Q: What does HSE06 give for ScRh2Ag (space group P4/mmm)?
A: The lowest q = 0 optical phonon frequency ν_opt (minus sign if imaginary) is 97.91 cm-1.

Task: estimate the r²SCAN result for FeNi5 (space group Cmmm) (cell parameters taken from PdNi5).
Answer: lowest q = 0 optical phonon frequency ν_opt (minus sign if imaginary) 169.4 cm-1

Q: What does EAM (force field) give for W2Co3Al (space group Cmmm) ((001)-plane biaxial strain: -3.6%) (remark: doubtful: it relaxed to a cell whose proportions differ from the given one's by over 8%)?
A: The E_strained − E_unstrained is 17.70 meV atom⁻¹ and the direction-averaged in-plane stress σip (positive for tension) is -5.721 GPa.

Task: estimate the MACE-MPA-0 (machine-learned potential) result for Ni4GaAlSn2 (space group Pmmm).
Answer: volume per atom 14.2 Å^3/atom

Q: What does PET-MAD-S 1.6 (machine-learned potential) give for MgLa4Cu (space group P4/mmm) (remark: doubtful: it relaxed to a cell whose proportions differ from the given one's by over 8%)?
A: The C44 is 19.59 GPa, the polycrystalline Poisson's ratio ν (Hill average) is 0.359, the polycrystalline P-wave velocity is 2.748 km/s, the polycrystalline shear wave velocity is 1.289 km/s and the θD from elastic constants is 138.1 K.

Q: What does PBEsol give for MgCdB4C4 (space group P2/m) (remark: doubtful: the cell and its end members may not have kept one structure)?
A: The energy relative to the composition-weighted average of MgB2C2 and CdB2C2 in their Pnnm forms is 7.388 meV atom⁻¹.

Q: What does optB88-vdW give for ScTaIr2 (space group Cmmm)?
A: The density of electronic states g(E) within roughly 0.2 eV on either side of the Fermi level is 0.774 states/eV per atom and the ⟨vF⟩ is 4.233 10⁵ m/s.

Task: estimate the r²SCAN result for KVBrCl5 (space group Imm2).
Answer: volume per atom 29.4 Å^3/atom

Q: What does rVV10 give for Ge2NiH6 (space group P-3m1)?
A: The density ρ is 3.840 g/cm3, the average nearest-neighbor distance is 1.693 Å, the unit cell dimension a is 5.271 Å, the lattice constant c is 3.774 Å and the mean distance d_avg of the 2 nearest atoms from the H site is 1.773 Å.

Q: What does r²SCAN give for CuNi4Al5 (space group P4/mmm)?
A: The density of electronic states g(E) within roughly 0.2 eV on either side of the Fermi level is 0.369 states/eV per atom.

Q: What does HSE06 give for Ga4NP2As (space group R3m) (at 6 GPa)?
A: The density of electronic states g(E) within roughly 0.2 eV on either side of the Fermi level is 0.024 states/eV per atom.

Task: estimate the PBEsol result for Cd2HgZn2Se5 (space group R3m) (cell parameters taken from Cd2HgZn2S5).
Answer: calculated band gap 0.33 eV